compound	symmetry	system	theory	remark	result
trigonal Cd<sub>2</sub>S<sub>3</sub>Se<sub>3</sub>Zn<sub>4</sub>	P3m1	neutral point defect V<sub>Zn</sub> (site 4 of 4), simulation box of 48 atoms	r2SCAN+D4	doubtful	net spin moment of the cell 0.216 μB; largest spin moment on one atom 0.028 μB
tetragonal Al<sub>3</sub>As<sub>4</sub>In<sub>2</sub>Sb	I-4m2	neutral point defect Al<sub>As</sub> (site 1 of 2), simulation box of 30 atoms	DD-RSH-CAM	doubtful	net spin moment of the cell 0.000 μB
L12 TiPt3	Pm-3m	Fe substituting for Pt, 1 in 24	r²SCAN	doubtful	net spin moment of the cell 1.116 μB
monoclinic Ga<sub>3</sub>In<sub>4</sub>Sb<sub>7</sub>	Cm	neutral point defect Sb<sub>Ga</sub> (site 1 of 3), simulation box of 42 atoms	GGA-PBEsol	doubtful	net spin moment of the cell 0.444 μB; largest spin moment on one atom 0.053 μB
monoclinic CCsF<sub>3</sub>O	P2<sub>1</sub>/c	neutral point defect V<sub>F</sub> (4-fold site), simulation box of 24 atoms	GGA-PBEsol	-	net spin moment of the cell 1 μB; largest spin moment on one atom 0.201 μB
Al2TiO5	Cmc21	Zn substituting for Al (site 1 of 2), 1 in 12	GGA-PBEsol	-	net spin moment of the cell 1 μB; largest spin moment on one atom 0.197 μB
tetragonal FrHgLiSe<sub>2</sub>	I-4m2	point defect Bi<sub>Se</sub>, site fraction 1/10	GGA-PBEsol	-	net spin moment of the cell 1 μB; largest spin moment on one atom 0.314 μB
delafossite CuO<sub>2</sub>Y	R-3m	point defect Ca<sub>Y</sub>, site fraction 1/7	optB86b-vdW	doubtful: the moment doesn't fit the electron count, so bands are partly filled on this k-mesh	net spin moment of the cell 0.567 μB; largest spin moment on one atom 0.065 μB
tetragonal BMg<sub>3</sub>N<sub>3</sub>	P4/mmm	point defect Ge<sub>B</sub>, site fraction 1/8	GGA-PBEsol	doubtful	net spin moment of the cell 1 μB
LaPO4	P6222	Ge substituting for P, 1 in 6	r²SCAN	-	net spin moment of the cell 1 μB; largest spin moment on one atom 0.121 μB
triclinic AgCl<sub>6</sub>Li<sub>2</sub>Mn	P1	point defect Se<sub>Cl</sub> (site 5 of 6), 16.7% Se doping	mBJ	doubtful: the run may have ended in a false, metastable or unconverged electronic or spin state	net spin moment of the cell 5 μB; largest spin moment on one atom 3.711 μB
RaIn2P2	P63/mmc	Pb substituting for In, 1 in 12	MGGAC	doubtful	net spin moment of the cell 0.333 μB; largest spin moment on one atom 0.061 μB
Ba3ZrTi2O9	Amm2	F substituting for O (next to 1 Ti), 1 in 18	HSE	doubtful	net spin moment of the cell 0.500 μB; largest spin moment on one atom 0.098 μB
triclinic Cd<sub>4</sub>Mg<sub>3</sub>S<sub>4</sub>Se<sub>3</sub>	P1	point defect P<sub>S</sub> (next to 1 Cd and 3 Mg), site fraction 1/8	GGA-PBEsol	-	net spin moment of the cell 0.999 μB; largest spin moment on one atom 0.241 μB
orthorhombic Ge<sub>5</sub>Si<sub>7</sub>	Pmm2	point defect Co<sub>Si</sub> (site 3 of 7), site fraction 1/28	r2SCAN+rVV10	-	net spin moment of the cell 1 μB; largest spin moment on one atom 1.323 μB
Rb3IrO4	I4/mmm	Cl substituting for O, 25% Cl	TM	-	net spin moment of the cell 1 μB; largest spin moment on one atom 0.543 μB
monoclinic AlGaMg<sub>3</sub>N<sub>4</sub>	Cc	neutral point defect V<sub>Mg</sub> (site 1 of 3), simulation box of 36 atoms	r²SCAN	doubtful: the cell isn't fully relaxed	net spin moment of the cell 0.094 μB; largest spin moment on one atom 0.259 μB
cubic FeMnSnTa	F-43m	neutral point defect V<sub>Mn</sub>, simulation box of 32 atoms	r2SCAN+rVV10	doubtful: the moment doesn't fit the electron count, so bands are partly filled on this k-mesh	net spin moment of the cell 30.56 μB; largest spin moment on one atom 3.025 μB
bixbyite In2O3	Ia-3	Ru substituting for In (site 1 of 2), 1 in 16	TM	-	net spin moment of the cell 1.073 μB; largest spin moment on one atom 0.906 μB
NaBeAs	P63/mmc	Pb substituting for Na, 1 in 8	TASK	-	net spin moment of the cell 0.997 μB; largest spin moment on one atom 0.181 μB
orthorhombic BaO<sub>3</sub>Ti	Amm2	point defect Ru<sub>Ti</sub>, site fraction 1/6	r²SCAN	-	net spin moment of the cell 2 μB; largest spin moment on one atom 1.165 μB
ilmenite-type O<sub>3</sub>TiZn	-	point defect Ag<sub>Ti</sub>, site fraction 1/8	PBEsol+SOC	-	net spin moment of the cell 0.998 μB; largest spin moment on one atom 0.316 μB; largest orbital moment on one atom, in size 0.036 μB
cubic HfO<sub>7</sub>V<sub>2</sub>	Pa-3	point defect C<sub>O</sub> (next to 2 V), site fraction 1/28	r²SCAN	-	net spin moment of the cell 2 μB
monoclinic Cr<sub>5</sub>Se<sub>2</sub>Te<sub>6</sub>	C2/m	point defect Co<sub>Cr</sub> (next to 1 Cr, 1 Se and 5 Te), site fraction 1/10	HISS	-	net spin moment of the cell 25.81 μB; largest spin moment on one atom 3.519 μB
tetragonal CdCr<sub>2</sub>S<sub>4</sub>	I4<sub>1</sub>/amd	point defect Al<sub>Cd</sub>, site fraction 1/4	GGA-PBEsol	doubtful: the moment doesn't fit the electron count, so bands are partly filled on this k-mesh	net spin moment of the cell 23.52 μB; largest spin moment on one atom 2.841 μB
α-O<sub>5</sub>V<sub>2</sub>	Pmmn	point defect P<sub>O</sub> (1-fold site), site fraction 1/20	r²SCAN	-	net spin moment of the cell 5 μB
CaIrO3-type GeMgO<sub>3</sub>	-	point defect Mo<sub>Ge</sub>, site fraction 1/6	r²SCAN	-	net spin moment of the cell 2 μB
triclinic CrO<sub>5</sub>PZn	P-1	point defect Cu<sub>Zn</sub>, site fraction 1/4	r2SCAN+rVV10	-	net spin moment of the cell 1 μB; largest spin moment on one atom 2.474 μB
monoclinic SSe<sub>3</sub>Si<sub>2</sub>	Cm	point defect Sb<sub>Si</sub>, 8.33% Sb doping	r2SCAN+D3(BJ)	-	net spin moment of the cell 1 μB; largest spin moment on one atom 0.205 μB
Cd5ZnSTe5	Pmm2	neutral Cd vacancy (site 2 of 5), 24-atom cell	HISS	doubtful	net spin moment of the cell 0.250 μB; largest spin moment on one atom 0.121 μB
rhombohedral Br<sub>3</sub>Cs	R-3m	point defect Se<sub>Br</sub> (2-fold site), site fraction 1/24	r²SCAN	-	net spin moment of the cell 1 μB; largest spin moment on one atom 0.507 μB
zinc blende OZn	-	point defect Mn<sub>Zn</sub>, site fraction 1/27	r²SCAN	-	net spin moment of the cell 5 μB; largest spin moment on one atom 4.151 μB